DFT results

At the r2SCAN and r2SCAN+rVV10 level, GeMg3Te4 (space group I-42m) (remark: signs depend on the cell's orientation) shows an electrons' part of the Pockels coefficient (r41) of -0.46 pm/V and an electrons' part of the Pockels coefficient (r63) of -0.44 pm/V.

According to r2SCAN with spin–orbit coupling, mobile electrons in rosiaite (O6PbSb2) has a Seebeck coefficient at 900 K (doping 1e+18 per cm³) of -528 μV/K, a Seebeck coefficient at 900 K (doping 1e+19 per cm³) of -332 μV/K and a Seebeck coefficient at 900 K (doping 1e+20 per cm³) of -153 μV/K.

At the r2SCAN+U level, MnO3Si (space group P2_1/c) shows a rms displacement along one axis at 0 K (Mn) of 0.046 Å, a rms displacement along one axis at 0 K (Si) of 0.041 Å and a rms displacement along one axis at 0 K (O) of 0.057 Å.

According to r2SCAN+U, Ba3Co3O14P2Te (space group P321) has an isochoric specific heat at 298 K of 0.420 J/(g K).

At the DFT (r2SCAN) level, Hf2Lu2O7 (space group C2/m) (remark: without LO-TO splitting) shows a highest zone-center phonon frequency of 880 cm⁻¹.

At the HSE06 with spin–orbit coupling level, mobile electrons in Ba2S2SnTe2 (space group P2_1/m) shows a Seebeck coefficient at 900 K (doping 1e+18 per cm³) of -577 μV/K, a Seebeck coefficient at 900 K (doping 1e+19 per cm³) of -381 μV/K, a Seebeck coefficient at 900 K (doping 1e+20 per cm³) of -200 μV/K and a Seebeck coefficient at 900 K (doping 1e+21 per cm³) of -83 μV/K.

According to r2SCAN+rVV10, Ba2Mg2P3 (space group C2/m) (temp. 300 K) has a frequency below which heat is carried in 100 nm grains (50%) of 53 cm-1 and a frequency below which heat is carried in 100 nm grains (90%) of 195 cm-1.

At the DFT (r2SCAN) level, AgRhS4Sn (space group Imma) shows a highest phonon frequency of 381 cm-1, a mean phonon frequency of 219 cm-1, a Debye temperature of the mean phonon frequency of 421 K, a widest phonon gap of 6 cm-1, a zero point energy of 40.8 meV/atom and an isochoric specific heat at 298 K of 0.342 J/(g K).

At the DFT (r2SCAN) level, Al4CuGaSe8 (space group P-42m) shows a largest shear thickness coupling k2 of 0.2 %, a largest clamped film e31f of 0.08 C/m² and a largest harvesting figure of 0.08 GPa.

According to r2SCAN+rVV10, AgInMn2Te4 (space group I-42m) has a rms displacement at 298 K (Te, c) of 0.136 Å and a rms displacement at 298 K (Te, perpendicular to c) of 0.135 Å.

At the HSE06 with spin–orbit coupling level, PbSe (space group P6_3mc) shows a undoped conductivity over relaxation time (a, 300 K) of 0.25 ×10¹⁸ per Ω m s, a undoped conductivity over relaxation time (a, 600 K) of 1.5 ×10¹⁸ per Ω m s, a undoped conductivity over relaxation time (a, 900 K) of 3.7 ×10¹⁸ per Ω m s, a undoped conductivity over relaxation time (c, 300 K) of 0.33 ×10¹⁸ per Ω m s, a undoped conductivity over relaxation time (c, 600 K) of 2.1 ×10¹⁸ per Ω m s and a undoped conductivity over relaxation time (c, 900 K) of 5.6 ×10¹⁸ per Ω m s.

At the r2SCAN+U level, SrV2O(PO4)2 (space group Pnma) shows a mean phonon frequency (Sr) of 134 cm-1, a mean phonon frequency (V) of 294 cm-1, a mean phonon frequency (P) of 649 cm-1 and a mean phonon frequency (O) of 502 cm-1.